* free-standing (001) slab of monoclinic (P21/c) HfO2 with 6 cation layers, 2×1 cell, bare, doped with 2 Y for Hf and 1 O vacancy per 53 Å² cell, dopants in the second cation layer: one-shot HSE06 on r2SCAN+rVV10 orbitals and geometries (remark: the same calculation in r2SCAN+rVV10 missed its lab check; includes a move of the O vacancy to the surface; the doped film is only metastable with the dopants in the middle) ΔE_seg of Y from the middle of the slab (favorable if < 0) -0.484 eV per Y
* unsupported 7-cation-layer slab model of the (0001) surface of α-Al2O3 (corundum, R-3c), indexed on a 4.8 × 4.8 × 13.0 Å cell, 2×2 cell, bare, doped with 1 Y for Al per 78 Å² cell, dopants in the outermost cation layer: PBEsol on r2SCAN+rVV10 geometries (remark: the same calculation in r2SCAN+rVV10 missed its lab check) ΔE_seg of Y from the middle of the slab (favorable if < 0) -2.032 eV per Y
* free-standing (101) slab of tetragonal (P42/nmc) Hf0.5Zr0.5O2 with 6 cation layers, indexed on a 3.6 × 3.6 × 5.2 Å cell, Hf and Zr in alternate planes, bare, doped with 2 Y for Hf and 1 O vacancy per 45 Å² cell, dopants in the second cation layer: r2SCAN+rVV10 (remark: this method missed its lab check; the doped film is only metastable with the dopants in the middle) ΔE_seg of Y from the middle of the slab (favorable if < 0) -0.509 eV per Y
* free-standing (101) slab of tetragonal (P42/nmc) ZrO2 with 6 cation layers, indexed on a 3.6 × 3.6 × 5.2 Å cell, 1×2 cell, bare, doped with 2 Y for Zr and 1 O vacancy per 91 Å² cell, dopants in the second cation layer: r2SCAN+rVV10 (remark: this method missed its lab check) ΔE_seg of Y from the middle of the slab (favorable if < 0) -0.605 eV per Y